- the reaction CH2NH* → CHNH* + H* on Si-terminated Mo5Si3(110): harmonic transition-state theory on r2SCAN+rVV10//rev-vdW-DF2 (remark: the same calculation in rev-vdW-DF2 missed its lab check on barriers) base-10 logarithm of the forward reaction rate constant in s⁻¹ at 200 °C 1.7, base-10 logarithm of the forward reaction rate constant in s⁻¹ at 300 °C 3.8, base-10 logarithm of the forward reaction rate constant in s⁻¹ at 400 °C 5.2, log10 of the reverse rate constant in s⁻¹ at 300 °C, per site at unit coverages 4.4, log10 of the probability of reaction per surface impingement from the gas at 300 °C 0.0
- amorphous indium gallium oxide with an atomic In:Ga ratio of 1:5, O atom (neighbours Ga at 1.84 Å (which has 4 O), Ga at 1.84 Å (3 O), In at 2.19 Å (6 O); 2.59 Å from the defect) at an O vacancy (charge +1; the missing O was bonded to 3 Ga; nearest metals Ga at 1.7 Å, Ga at 1.8 Å, Ga at 2.3 Å, Ga at 2.7 Å and Ga at 3.4 Å): HSE06 on r2SCAN geometries (remark: a learned potential made the glass; the structure isn't a minimum in HSE06; this form is never the stable one in HSE06) s contribution to the local spin moment in the PAW sphere 0.006 electrons, spin-up minus spin-down p occupancy of the atom's PAW sphere 0.056 electrons